Computed values

- ordered AlP0.5Sb0.5 (R3m): optB88-vdW (remark: without LO-TO splitting) highest optical phonon frequency at Γ 423 cm-1
- dry ice (CO2): HSE06+D3 frequency of the lowest Γ-point optical mode (negative values denote imaginary frequencies) 58.56 cm-1
- InGa2P2Sb (Cm): PET-OMAD-S (machine-learned potential) frequency of the lowest Γ-point optical mode (negative values denote imaginary frequencies) 58.50 cm-1, average lattice thermal conductivity at room temperature 18.68 W/(m·K), mean κ_lat of the monoisotopic crystal at room temperature 19.02 W/(m·K)
- RbTaSI4 (C2): LDA heat of formation -1.14 eV atom⁻¹
- spinel ZnIn2O4 (Fd-3m): AM05 (remark: doubtful: it includes the strain energy of another functional's geometry) heat of formation -1.50 eV atom⁻¹
- ScVO2Br2 (Pmm2): HISS magnetic moment 0.33 μ_B/atom
- ordered MgS0.5Te0.5 (P3m1), biaxial ε∥ = +1.5%, (0001) plane: PET-OMAD-S (machine-learned potential) frequency of the lowest Γ-point optical mode (negative values denote imaginary frequencies) 60.63 cm-1
- ScGa2Al2N5 (R3m), (0001) biaxial strain, ε∥ = +1%, ε⊥ = 0: PET-OMat-S (machine-learned potential) frequency of the lowest Γ-point optical mode (negative values denote imaginary frequencies) 76.09 cm-1